{"formula": "In4Sb3As", "sg": "#215", "xc": "r2SCAN+rVV10", "net spin moment [μB per atom]": 0.00}
{"formula": "Cu2TaO4", "sg": "#37", "xc": "DFT-r2SCAN", "net spin moment [μB per atom]": 0.00}
{"formula": "LiGaSn2P4", "sg": "#82", "xc": "DFT-HSE06", "computed Eg^dir [eV]": 1.70, "density [g/cc]": 3.98, "E_hull (compound itself excluded from the hull) [meV/atom]": 25}
{"formula": "LiMgCr6GaC3", "sg": "#40", "case": "pair: Li Mg", "xc": "PET-OMATPES, in a cluster expansion on structures that the potential relaxed and DFT didn't", "order–disorder temperature TOD from a cluster expansion (CE) of ML-potential energies [K]": 270, "T for full site disorder (MLIP-based CE) [K]": 300, "proportion of antisites at 1000 K predicted by a cluster expansion of machine learning interatomic potential energies [%]": 50, "energy of ordering from the cluster expansion of a machine-learned force field [meV/atom]": 4}
{"formula": "NbCo", "sg": "#221", "xc": "DFT-r2SCAN", "ΔEf [eV per atom]": -0.13}
{"formula": "Sc2Mn5", "sg": "#139", "xc": "DFT-r2SCAN", "ΔEf [eV per atom]": -0.01}
{"formula": "LaCo9Si4", "sg": "#140", "xc": "DFT-r2SCAN", "net spin moment [μB per atom]": 0.72}
{"formula": "Li4Fe3CoAs4", "sg": "#111", "xc": "DFT-r2SCAN", "cell volume per atom [Å³/atom]": 15.4}